{"formula": "NaCuRhF6", "sg": "P42nm, tetragonal", "xc": "r2SCAN shifted to the HSE06 gap", "long-wavelength refractive index": 1.70, "high-frequency relative permittivity": 2.90, "n(589 nm)": 1.77, "Δn(λ → ∞)": 0.045, "birefringence at 589 nm": 0.052, "Abbe number": 11}
{"formula": "BaSr2(AsO4)2", "sg": "R-3m, rhombohedral", "xc": "r2SCAN shifted to the HSE06 gap", "long-wavelength refractive index": 1.78, "high-frequency relative permittivity": 3.16, "n(589 nm)": 1.80, "Δn(λ → ∞)": 0.013, "birefringence at 589 nm": 0.013, "Abbe number": 56}
{"formula": "ThH2I2", "sg": "R-3m", "xc": "r2SCAN shifted to the HSE06 gap with spin–orbit coupling", "long-wavelength refractive index": 2.42, "high-frequency relative permittivity": 5.88, "n(589 nm)": 2.58, "Δn(λ → ∞)": 0.007, "birefringence at 589 nm": 0.013, "E_onset (direct absorption, α = 1/μm) [eV]": 2.73}
{"formula": "CoSeCl", "sg": "P3m1", "xc": "r2SCAN+rVV10 shifted to the HSE06 gap", "long-wavelength refractive index": 2.73, "high-frequency relative permittivity": 7.43, "n(589 nm)": 3.00, "Δn(λ → ∞)": 0.471, "birefringence at 589 nm": 0.586, "E_onset (direct absorption, α = 1/μm) [eV]": 2.91}
{"formula": "CsTm2Cu3Se5", "sg": "Cmcm, orthorhombic", "xc": "r2SCAN shifted to the HSE06 gap", "long-wavelength refractive index": 2.69, "high-frequency relative permittivity": 7.24, "n(589 nm)": 3.01, "Δn(λ → ∞)": 0.114, "birefringence at 589 nm": 0.185, "E_onset (direct absorption, α = 1/μm) [eV]": 2.43}
{"formula": "PdGaF6", "sg": "P-1, triclinic", "xc": "r2SCAN shifted to the HSE06 gap", "long-wavelength refractive index": 1.73, "high-frequency relative permittivity": 2.98, "n(589 nm)": 1.78, "Δn(λ → ∞)": 0.108, "birefringence at 589 nm": 0.118, "Abbe number": 12}
{"formula": "BaSr3S4", "sg": "P4/mmm, tetragonal", "xc": "r2SCAN+rVV10 shifted to the HSE06 gap", "long-wavelength refractive index": 2.08, "high-frequency relative permittivity": 4.34, "n(589 nm)": 2.17, "Δn(λ → ∞)": 0.001, "birefringence at 589 nm": 0.001, "Abbe number": 17}
{"formula": "magnesium dihydride", "sg": "Pbca, orthorhombic", "experiment": "MgH2 (P42/mnm): refractive index = 1.95 (at 589 nm, middle principal value)", "xc": "r2SCAN shifted to the HSE06 gap", "long-wavelength refractive index": 2.00, "high-frequency relative permittivity": 3.99, "n(589 nm)": 2.06, "Δn(λ → ∞)": 0.022, "birefringence at 589 nm": 0.027, "Abbe number": 22}